r2SCAN+rVV10 run on orthorhombic Sb3AsS6 in #26 finished: volume = 24 Å³/atom
r²SCAN run on TiTa2Mo in F-43m finished: density = 12.38 g/cm³, energy above competing phases = 128 meV/atom, cohesive energy = 6.55 eV/atom, states at Fermi level = 1.48 per eV per atom